Simulation summary

Compound	Symmetry	Case	Method	Remark	Result
quartz (silicon dioxide)	P3221	complex of fluorine replacing oxygen and a vacant oxygen site, charge 0, C1 symmetry, local vibrational mode: the only one, mainly a stretch of Si-F, in a phonon gap	DFT-r2SCAN	its lab check passed, but had no case like this; may lie within the host's longitudinal optical band	harmonic frequency ω 911 1/cm; harmonic wavenumber for ²⁸Si → ³⁰Si substitution at a site 1.59 Å from the F atom of the defect 898 1/cm
Si(100)-(2×1):H with one H bonded to each Si of every dimer	-	band of the symmetric C-H stretch of CH3 bonded to Si (3 modes per cell) at the reacting site after the step Si-H* + SiMe3Cl → Si-SiMe3* + HCl, 1.2 nm² cell	r2SCAN+rVV10	the product may have lower forms	intensity-weighted mean harmonic frequency 3010 1/cm; Morse-corrected vibrational frequency 2882 1/cm; ω_harm (D in place of H) 2162 1/cm